DFT results

La3FeAl2O9 in P4/mmm by LDA => magnetic moment per atom 0.2 μB/atom
hexagonal Ga₂Y in P6/mmm, under uniaxial strain of +3% in the [0001] direction by PBEsol => lowest zone-center optical phonon frequency (negative if imaginary) 19.51 cm-1
SSeSnZn, isolated sheet, +2% in-plane uniaxial strain perpendicular to the shortest lattice vector, other dimensions fixed by HSE06 => calculated minimum direct band gap 1.339 eV
manganese(II) bromide, isolated sheet, +0.5% in-plane biaxial strain by r2SCAN => magnetic moment per atom 1.7 μB/atom
Si2CGe in P3m1, -2.4% uniaxial strain along [0001] by LDA => density of electronic states g(E) within roughly 0.2 eV on either side of the Fermi level 0.204 states/eV per atom, Fermi velocity averaged over the Fermi surface 5.095 10⁵ m/s, E_strained − E_unstrained 7.486 meV per atom, σ_uniaxial (tensile > 0) -7.351 GPa
In4AlP5 in R3m, -1% uniaxial strain along [0001] by PET-OMat-S+D3(BJ) (machine-learned potential) => cell volume per atom 24 A^3/atom
MnFeAlSb in P21, -1.5% uniaxial strain along [001] by SevenNet-0 (machine-learned potential) => cell volume per atom 15 A^3/atom
tetragonal O₆ScSr₂Ta in P4/mmm, +1.8% [110]/[001] shear strain by PBE => calculated electronic band gap 1.5 eV